Calculated properties

Compound, Space group, System, Theory, Remark, Result
α-Al2O3(0001) bearing 15.3 bridging OH per nm² (hydroxylated), -, "reaction O-H* + (O)2SiH2* → (O)3SiH* + H2 (later ligand exchange; following O-H* + SiH2Cl2 → O-SiH2Cl* + HCl and then O-H* + O-SiH2Cl* → (O)2SiH2* + HCl; the grafted Si is bonded to two O of the surface), calculated in a cell of 1.37 square nanometers", HSE06-D3(BJ)//r2SCAN+rVV10, not checked against measurements, "E(separated products) − E(initial state) -0.18 eV; E_adsorbed products − E_reactants, before desorption -0.27 eV; volatile by-product desorption energy 0.10 eV"
bare Pd(111), -, "surface Pd atom (bonded to 9 Pd, and to C of the adsorbate; 0.1 Å above the adsorbate-free surface's top heavy atom) beside reacted MgCp2 (split into C5H5Mg (on Pd) and C5H5 (on Pd)), coverage 0.95 per nm²", r2SCAN+rVV10, other products may be lower, lower end of the Pd–Pd bond-length range 2.72 Å; max. Pd-Pd bond distance 2.80 Å; palladium–carbon bond distance to the adsorbate 2.09 Å
4H-SiC, P63mc, "vanadium (V, which isn't a vacancy) on Si's site next to interstitial H, 4H polytype, charge -1, spin 1/2, on the hexagonal site of Si, about Cs symmetry", PBEsol on HSE06 geometries, a mean over unlike nuclei or directions, N↑ − N↓ summed over all C atoms 0.01 electrons; N↑ − N↓ summed over all H atoms 0.03 electrons; N↑ − N↓ summed over all Si atoms 0.10 electrons; N↑ − N↓ summed over all V atoms 0.86 electrons
a bilayer of GaSe-type In2SeTe (Te-In-In-Se from the bottom) on GaSe-type In2SeTe (Se-In-In-Te from the bottom) in AbbA BccB stacking, -, "sites lettered from the bottom, anions in capitals", HSE06 on r2SCAN+rVV10 geometries, not checked against measurements, "E_VBM relative to the top-surface vacuum level, at k = Γ + 0.19(K − Γ) -5.953 eV; contribution of layer 1 from the bottom to the valence band maximum 48 %; contribution of layer 2 from the bottom to the valence band maximum 52 %; conduction band minimum at Γ relative to the top vacuum level -4.375 eV; contribution of layer 1 from the bottom to the conduction band minimum 52 %; contribution of layer 2 from the bottom to the conduction band minimum 48 %"
atomic I adsorbed on Ru(0001) precovered with 1.3 dmpd per nm², -, "1.59 nm² cell, dmpd: 2,4-dimethylpentadienyl", r2SCAN+rVV10//rev-vdW-DF2, the same calculation in rev-vdW-DF2 missed its lab check on clean surfaces, adsorption energy (negative values indicate binding) -3.81 eV
gaseous YCl2(NMe2), -, name: dichloro(dimethylamido)yttrium, G0W0@ωB97X-D3(BJ)//ωB97X-D3(BJ), not checked against measurements, "IE of occupied level 7, numbered from the top with degenerate levels merged 12.3 eV; IE of occupied level 8, numbered from the top with degenerate levels merged 13.4 eV; IE of occupied level 9, numbered from the top with degenerate levels merged 14.2 eV; IE of occupied level 10, numbered from the top with degenerate levels merged 15.3 eV; IE of occupied level 11, numbered from the top with degenerate levels merged 15.9 eV; IE of occupied level 12, numbered from the top with degenerate levels merged 20.1 eV"
VN, P-6m2, "Mn migration by the vacancy mechanism, on V's site, paired with a vacancy of V", RPBE on r2SCAN geometries, -, magnetic moment of the manganese atom in the minimum-energy configuration 2.10 μ_B
hydroxylated α-cristobalite SiO2(101) with 4.9 single silanols per nm², -, "reaction O-H* + FeCp2 → O-Fe(C5H5)* + CpH (first ligand exchange), cell cross-section 1.63 nm² parallel to the surface", HSE06-D3(BJ)//r2SCAN+rVV10, not checked against measurements; the path was followed in a higher electronic state, "reaction energy ΔE, separated reactants → adsorbed products (before desorption) 0.34 eV; energy of desorption of the gaseous product 0.02 eV"